Calculated properties

Al3Ta (space group I4/mmm), stoichiometric crystal, D022 structure
functional: RPBE + transition-state theory with r2SCAN vibrations
remark: the same calculation in r2SCAN missed its lab check on diffusion in compounds; a lower path may exist
activation energy for net-transport (non-tracer) diffusion of Ta in the basal plane at 300 °C: 3.60 eV
log10 of the mass-transport (not tracer) diffusion coefficient of Ta in cm²/s at 100 °C in the basal plane: -49.3
log10 of the mass-transport (not tracer) diffusion coefficient of Ta in cm²/s at 300 °C in the basal plane: -32.3
log10 of the mass-transport (not tracer) diffusion coefficient of Ta in cm²/s at 400 °C in the basal plane: -27.6